Hf₃Sn₃N₈ [Imm2] (cell parameters taken from Sn₃Ge₃N₈) was studied in PBEsol, where its mean distance to the nearest neighbour equals 2.015 Å and its mean distance from the Hf site to its first shell of neighbours equals 2.072 Å.

Within PBEsol, HgC₂Se₂ [Pc] is found to have a density of 4.867 g/cm³, a mean distance to the nearest neighbour of 1.718 Å, a lattice constant a of 5.016 Å, a lattice constant b of 6.509 Å, a lattice constant c of 8.185 Å and a β of the conventional cell of 102.3 °.

MnTiZn₂O₆ [P4/mmm] was studied in PBE+U, where its calculated band gap equals 0.0 eV.

Within r2SCAN, Nb₂VScO₈ [C222] (cell parameters taken from ScAlNb₂O₈) is found to have a net moment of 0.2 μB per atom.

A two-dimensional crystal of Bi₂Sb₂Te₃Se₃ (biaxial in-plane strain ε = +0.8%) was studied in HSE06@PBE, where its ionization potential equals 5.6 eV.

ZnCdMg₂O₄ [P3m1] (pressure: 3 GPa) was studied in LDA (remark: doubtful), where its mean electronic relative permittivity equals 4.196.

Within r2SCAN, Ta₃HfO₈ [P4̄m2] (cell parameters taken from HfZr₃O₈) (remark: doubtful) is found to have a density of states within about 0.4 eV of the Fermi level of 0.749 states/eV per atom.

Ag₄CdSb₂ [R3̄m] was studied in PBE, where its density equals 8.395 g/cm³, its mean distance to the nearest neighbour equals 2.930 Å, its lattice constant a equals 4.719 Å, its lattice constant c equals 24.23 Å and its mean distance from the Cd site to its 14 nearest neighbours equals 3.472 Å.

A sheet of SnMoS4 was studied in PBE, where its density of states within about 0.2 eV of the Fermi level equals 0.385 states/eV per atom.

ZrGe₃Si₂N₈ [C2] was studied in PBEsol, where its shortest distance from Zr to its first shell of neighbours equals 2.021 Å and its longest distance from Zr to its first shell of neighbours equals 2.048 Å.

CrPdSr₃O₆ [C2/c] was studied in r2SCAN, where its largest spin moment on one atom equals 3.600 μB.

Within PBEsol, ZrHf₃C₂N₂ [Pm] (uniaxially strained by +0.5% along [001]) is found to have a volume of 12 Å³ per atom.

Within HSE06, Li₂SeO [P6₃mc] is found to have a calculated band gap of 0.0 eV.

Within PET-OMAD-S (machine-learned potential), GeSc₂Se₂Te₂ [P1] is found to have an energy of formation of -1.0 eV per atom.

Cs4N3Cl3 [Cm] was studied in PBEsol, where its density equals 3.152 g/cm³, its mean distance to the nearest neighbour equals 2.644 Å, its lattice constant a equals 9.095 Å, its lattice constant b equals 8.820 Å, its lattice constant c equals 9.228 Å and its β of the conventional cell equals 104.5 °.

Within PBEsol, SnP3 [R-3m] is found to have a density of states within about 0.2 eV of the Fermi level of 0.236 states/eV per atom.